Computed values

| crystal | case | functional | remark | nuclear quadrupole coupling constant C_Q of ¹⁷O [MHz] |
|---|---|---|---|---|
| In-Ga-Zn oxide (amorphous, 3:1:2 metal atomic ratio) | O atom (bonded to 2 In and 2 Zn; 2.48 Å from the defect) at interstitial H (charge +1; as a hydroxyl; nearest metals In at 2.5 Å, Ga at 2.5 Å, In at 2.6 Å, In at 2.7 Å and Zn at 2.8 Å) | LAK on r2SCAN geometries | such values missed their lab check; a learned potential made the glass | 1.47 |